Calculated properties

| Formula | Symmetry | Method | E_mix (ref. B3As2Sb and B3P2Sb, both Imm2) [meV atom⁻¹] |
|---|---|---|---|
| B6AsP3Sb2 | P1 | RPA@r2SCAN | 3.381 |
| B6As3PSb2 | P1 | RPA@r2SCAN | 4.121 |